{"compound": "Sc2Ta", "space_group": "C2/m", "method": "r²SCAN", "nearest neighbours (Ta–Ta) [Å]": 2.70, "nearest neighbours (Sc–Ta) [Å]": 2.96, "nearest neighbours (Sc–Sc) [Å]": 3.07}
{"compound": "Co₂Se₃Sn₃", "space_group": "R-3", "method": "r²SCAN", "nearest neighbours (Co–Se) [Å]": 2.38, "nearest neighbours (Co–Sn) [Å]": 2.48}
{"compound": "AsRhSr", "space_group": "P2₁3", "method": "r²SCAN", "nearest neighbours (Rh–As) [Å]": 2.36, "nearest neighbours (Sr–Rh) [Å]": 3.24}
{"compound": "Na2CaP2S6·8H2O", "space_group": "C2/c", "method": "r2SCAN+rVV10", "nearest neighbours (H–O) [Å]": 0.98, "nearest neighbours (P–S) [Å]": 2.01, "nearest neighbours (Na–O) [Å]": 2.33, "nearest neighbours (Ca–O) [Å]": 2.42}
{"compound": "F₁₂K₂RbRh₃", "space_group": "R-3m", "method": "r²SCAN", "nearest neighbours (Rh–F) [Å]": 1.96, "nearest neighbours (K–F) [Å]": 2.56, "nearest neighbours (Rb–F) [Å]": 2.76}
{"compound": "C₁₆H₁₂FeN₆S₄", "space_group": "P2₁/c", "method": "r2SCAN+rVV10", "nearest neighbours (N–H) [Å]": 1.03, "nearest neighbours (C–H) [Å]": 1.08, "nearest neighbours (C–N) [Å]": 1.17, "nearest neighbours (C–C) [Å]": 1.36, "nearest neighbours (C–S) [Å]": 1.62, "nearest neighbours (Fe–N) [Å]": 2.06}
{"compound": "Sr2RhN", "space_group": "P4/mmm", "method": "r2SCAN+rVV10", "nearest neighbours (Rh–N) [Å]": 1.89, "nearest neighbours (Sr–N) [Å]": 2.66}
{"compound": "Y10Au3As8O10", "space_group": "I4", "method": "r²SCAN", "nearest neighbours (Y–O) [Å]": 2.23, "nearest neighbours (As–As) [Å]": 2.52, "nearest neighbours (Au–As) [Å]": 2.53}